Computed values

formula & symmetry & system & functional & remark & result \\
\hline
Y2ScN3 & Cmc21 & neutral Cu interstitial, 36-atom cell, from the pure elements & AM05 & doubtful: it includes the strain energy of another functional's geometry & ΔE$_f$ 2.52 eV \\
FeAl6 & Cmcm & Ge substituting for Al (site 2 of 3), 1 in 24 & PBEsol & - & DOS near E$_F$ (about ±0.4 eV) 0.351 states/eV per atom \\
(010) monoclinic Cu$_6$NiPt surface & No. 12 & film 7.3 angstroms in thickness & PBEsol & - & computed VBM–CBM gap 0.00 eV \\
(11$\bar{2}$0) hexagonal Hf$_2$N$_2$Se surface & No. 194 & film 3.6 angstroms in thickness & PBEsol & - & valence band maximum below the vacuum level 5.57 eV \\